Calculated properties

r2SCAN with HSE06 band edges gives an Al dopant on a Zr site in NaRhZrO4 (Imma) (remark: further charges may be stable) a zero-phonon line energy E_ZPL for capture of an electron by the defect with charge 0 of 2.48 eV, a Franck-Condon shift dFC for capture of an electron by a center of charge 0 of 0.63 eV, a mean phonon energy ħω for electron capture at q = 0 of 63 meV, a lower bound on the electron–phonon coupling strength (Huang–Rhys S) for electron capture at defect charge 0 of 10.0, a classical NMP barrier (e⁻ capture, initial charge state 0) of 1.37 eV and an emission maximum assuming radiative electron capture by a center of charge 0 of 1.85 eV.

DFT-r2SCAN predicts that a (021)-oriented B33 ZrNi surface (Cmcm) (Ni termination above Zr) has a surface relaxation Δz of the outer Ni atoms (relative to the slab center, outward positive) of -0.14 Å.

DFT-HSE06 gives a disordered solid solution of (Bi0.896Sb0.104)2S3 (Pnma) an energy of the lowest conduction band near the k-point (0, 0.26, 0) above the valence-band top of 2.08 eV and an energy gap to the conduction band edge at the zone-boundary point k = (0, 0, 0.5) of 2.08 eV.

DFT-r2SCAN predicts that a (001)-oriented Y2CrO6 surface (C2/c) (YO termination above O) has a filled surface-state level above Ev of 0.59 eV and a tensile surface stress τ averaged over in-plane directions of 0.4 N/m.

r2SCAN with HSE06 band edges predicts that an In dopant on a Cd site in HgCd2O3 (R-3m) (remark: further charges may be stable; Its formation energy is below zero at every Fermi level, so either the crystal takes up this defect in bulk, or a competing phase that would limit it isn't listed) has a (+/0) charge transition level above the VBM of 1.30 eV and a (+/0) charge transition level below the CBM of 0.02 eV.

DFT-r2SCAN predicts that a neutral Cu vacancy defect in CuAu I (at the Cu-rich extreme) has a defect formation energy of 0.49 eV.

r2SCAN+rVV10 gives a (100)-oriented Sr2SeS surface (P4/mmm) (a half layer of SrSe termination above SrS, from the bulk band edges) a VBM depth below vacuum of 5.05 eV.

r2SCAN with HSE06 band edges gives a N dopant on a P site in marcasite-type FeP2 (defect formation energy minimized over growth conditions) a formation energy (EF = Eg/2) of 2.90 eV.

DFT-r2SCAN predicts that a (101)-oriented MgRuSn4 surface (I4/mcm) (a half layer of Mg termination above Sn) has a surface formation energy of 0.87 J/m².

r2SCAN+rVV10 gives CuAuBi (P-3m1) an E_exfol of 62.3 meV/Å², an E_exf of 150 meV atom⁻¹, a monolayer density of states at the Fermi level of 0.40 per eV per atom, a work function W of the 2D sheet of 3.92 eV and a monolayer thickness between outermost atomic centers of 5.54 Å.

DFT-r2SCAN gives a (0001)-oriented TlScMo2O8 surface (P-3m1) (a half layer of Tl termination above O, from the bulk band edges) a VBM depth below vacuum of 7.47 eV.

DFT-HSE06 gives an In dopant on a Hf site in polar orthorhombic HfO2 (Pca2_1) (remark: some electrons of In_Hf(-3) may be the host's own; the host may rearrange around In_Hf(-3)) a (-/3-) charge transition level above the VBM of 5.64 eV and a (-/3-) charge transition level below the CBM of 0.44 eV.

DFT-HSE06 gives a (11-2)-oriented Cu3GaAl2Se6 surface (C2) (3 Se termination above Ga2Al, 3 Se and 3 Al, from the bulk band edges) a VBM depth below vacuum of 5.87 eV.

DFT-HSE06 predicts that a (110)-oriented AgCd2AlSe4 surface (I-42m) (AgAlSe2 termination above Se, from the bulk band edges) has a VBM depth below vacuum of 6.28 eV.

DFT-r2SCAN predicts that a (010)-oriented Pt2PdAl surface (Fmmm) (Pd2Al2 termination above Pt and, on the other side, Pt termination above 2 Pt) has an average surface formation energy of 1.93 J/m² and a mean tensile surface stress averaged over in-plane directions of 2.1 N/m.

r2SCAN with HSE06 band edges gives a B-on-N antisite defect in c-BN (defect formation energy minimized over growth conditions) a formation energy (EF = Eg/2) of 5.13 eV.